Calculated properties

Calculations on the reaction MoCp(CO)2(NO)(g) + 4 HCOOH(g) → Mo(s) + 11 CO(g) + 13/2 H2(g) + 1/2 N2(g) with ωB97M(2) with measured sublimation enthalpies (remark: the same calculation in ωB97M-V missed its lab check) yield a reaction enthalpy at 298 K of 5.82 eV.